DFT (PBEsol) predicts that a neutral vacant iron site (Va_Fe) in Fe2Sr3O4Cl2 (I4/mmm) (supercell of 33 atoms) has a density of states within about 0.4 eV of the Fermi level of 0.307 states/eV per atom, a spin polarisation near the Fermi level of -79.59 %, a net spin moment of the cell of 15.39 μB and a largest spin moment on one atom of 2.940 μB.
TM gives a neutral interstitial hydrogen atom (H_i) in NbZnF6 (P312) (supercell of 24 atoms) a density of states within about 0.4 eV of the Fermi level of 0.764 states/eV per atom.
DFT (PBEsol) gives Ag substituting for Cd (site 1 of 2) in Ba2Cd2Sb3 (C2/m) (25% Ag) a density of states within about 0.4 eV of the Fermi level of 0.366 states/eV per atom.
SG4 gives a neutral arsenic-on-niobium antisite (As_Nb) (site 2 of 2) in AlNb4C2As (P-6m2) (supercell of 32 atoms) a density of states within about 0.4 eV of the Fermi level of 0.398 states/eV per atom.
DFT (PBEsol) predicts that a neutral vacant tungsten site (Va_W) (14-fold site) in W3V4 (I4/mmm) (supercell of 35 atoms) has a density of states within about 0.4 eV of the Fermi level of 1.079 states/eV per atom.
rSCAN gives a neutral vacant lanthanum site (Va_La) (site 5 of 5) in BiLa14Mg (P4/mmm) (supercell of 32 atoms) a density of states within about 0.4 eV of the Fermi level of 1.341 states/eV per atom.
DFT (PBEsol) predicts that SrAgO2 (P4/mmm) has a density of states within about 0.4 eV of the Fermi level of 0.162 states/eV per atom.
DFT (LDA) gives Fe substituting for Ni in HfNiSi2 (P4/nmm) (1 in 8) a density of states within about 0.4 eV of the Fermi level of 0.578 states/eV per atom.
HSE12 gives RuCr3V4 (Pmmm) a density of states within about 0.4 eV of the Fermi level of 0.472 states/eV per atom.
r2SCAN+rVV10 gives a neutral vacant niobium site (Va_Nb) (4-fold site) in Nb3Ge2 (P4/mbm) (supercell of 30 atoms) a density of states within about 0.4 eV of the Fermi level of 0.463 states/eV per atom.
DFT (PBEsol) predicts that a neutral Zn-on-As antisite (next to 1 Hf, 2 La and 3 Zn) in LaZnHfAs3 (P21/m) (24-atom cell) has a density of states within about 0.4 eV of the Fermi level of 0.265 states/eV per atom.
optB88-vdW gives AlIrLa (Pnma) a density of states within about 0.4 eV of the Fermi level of 0.598 states/eV per atom.
DFT (PBEsol) predicts that ordered Hf0.5Ti0.5NiSi4 (P1) has a density of states within about 0.4 eV of the Fermi level of 0.390 states/eV per atom.
hybrid DFT (HSE06) predicts that a neutral Y vacancy in Y2Pt4Al3Ge (P-4m2) (30-atom cell) has a density of states within about 0.4 eV of the Fermi level of 0.358 states/eV per atom.
DFT (r2SCAN) predicts that a neutral vacant hafnium site (Va_Hf) in NiHf4Si (P4/mcc) (supercell of 24 atoms) has a density of states within about 0.4 eV of the Fermi level of 0.875 states/eV per atom.
DFT (r2SCAN) predicts that Fe substituting for Ti (12-fold site) in Ti3B4 (Immm) (16.7% Fe) has a density of states within about 0.4 eV of the Fermi level of 0.385 states/eV per atom, a spin polarisation near the Fermi level of 5.34 %, a net spin moment of the cell of 2.902 μB and a largest spin moment on one atom of 2.834 μB.
DFT (LDA) gives a neutral V vacancy (site 4 of 5) in V12Ga3Sn (Pmmm) (32-atom cell) a density of states within about 0.4 eV of the Fermi level of 1.357 states/eV per atom.
HISS predicts that a tantalum-for-tungsten substitution (Ta_W) in Zn6W (Fm-3m) (sublattice concentration 1/4) has a density of states within about 0.4 eV of the Fermi level of 0.334 states/eV per atom.
DFT (r2SCAN) predicts that Cd substituting for Al in Co2NiAl (P4/mmm) (1 in 8) has a density of states within about 0.4 eV of the Fermi level of 0.709 states/eV per atom, a spin polarisation near the Fermi level of -59.45 %, a net spin moment of the cell of 25.8 μB and a largest spin moment on one atom of 1.738 μB.
HISS gives FeYGe2 (R-3m) (remark: not the ground state) a density of states within about 0.4 eV of the Fermi level of 0.281 states/eV per atom, a spin polarisation near the Fermi level of -20.50 % and a largest spin moment on one atom of 2.965 μB.
SG4 gives a neutral germanium-on-silver antisite (Ge_Ag) (10-fold site) in Ag5Ge2O6 (P-31m) (supercell of 39 atoms) a density of states within about 0.4 eV of the Fermi level of 0.178 states/eV per atom.
DFT (PBEsol) predicts that a neutral Cu-on-Al antisite (site 1 of 6) in Ru2Ni3CuAl6 (P4mm) (48-atom cell) has a density of states within about 0.4 eV of the Fermi level of 0.467 states/eV per atom.
vdW-DF-C09 predicts that an arsenic-for-tin substitution (As_Sn) in GeSi3C3Sn (Pm) (sublattice concentration 1/4) has a density of states within about 0.4 eV of the Fermi level of 0.081 states/eV per atom.
DFT (r2SCAN) predicts that an indium-for-magnesium substitution (In_Mg) (14-fold site) in ZnAgAu4Mg2 (P4/mmm) (sublattice concentration 1/8) has a density of states within about 0.4 eV of the Fermi level of 0.253 states/eV per atom.
DFT (PBEsol) gives Al2Ni2RhIrTi2 (P-4m2) a density of states within about 0.4 eV of the Fermi level of 0.805 states/eV per atom.
OFR2 gives Al8Cu4Yb (Immm) a density of states within about 0.4 eV of the Fermi level of 0.230 states/eV per atom.
DFT (LDA) gives a neutral vacant ruthenium site (Va_Ru) (next to 4 Nb and 8 Ru) in CoRu5NbTa (P4/mmm) (supercell of 32 atoms) a density of states within about 0.4 eV of the Fermi level of 1.123 states/eV per atom.
DFT (PBEsol) gives Zn3AgBa2Sb4 (C222) a density of states within about 0.4 eV of the Fermi level of 0.242 states/eV per atom.
hybrid DFT (HSE06) gives Al2Cu8PtCo3 (Pm) (remark: doubtful: the cell isn't fully relaxed) a density of states within about 0.4 eV of the Fermi level of 0.274 states/eV per atom, a spin polarisation near the Fermi level of -15.50 %, a largest spin moment on one atom of 2.260 μB and an energy of mixing from Pt2Cu4Al and Co2Cu4Al in the R3m structure of -30.71 meV/atom.
DFT (PBEsol) predicts that GaAlRh2Ge (Cm) has a density of states within about 0.4 eV of the Fermi level of 0.453 states/eV per atom and an energy of mixing from Rh2Ga2Ge and Rh2Al2Ge in the P-3m1 structure of -1.245 meV/atom.
DFT (r2SCAN) gives a nickel-for-copper substitution (Ni_Cu) (4-fold site) in ZnCu5O8 (I-4m2) (sublattice concentration 1/10) (remark: doubtful: the cells may be in different spin or electronic states, so their differences needn't come from the stated change) a density of states within about 0.4 eV of the Fermi level of 0.405 states/eV per atom, a spin polarisation near the Fermi level of -25.52 % and a net spin moment of the cell of 18.89 μB.
mBEEF predicts that a neutral vacant aluminum site (Va_Al) (site 2 of 2) in Al3Ru4Ti (I4/mmm) (supercell of 32 atoms) has a density of states within about 0.4 eV of the Fermi level of 0.743 states/eV per atom.